Computed values

TASK gives a B-substituted Si dangling-bond site (two Si and one O back-bonds) near the HfSiO4/Si(001) interface (0.7 Å deep in Si, interface 1, top HfSiO4/Si(001) interface) (remark: one site in one model; one charge is only metastable; includes a wider rearrangement of the stack; the carrier is trapped on other atoms nearby; the same calculation in HSE06 missed its lab check) a transition level above valence band of Si (+2/+1) of -0.18 eV.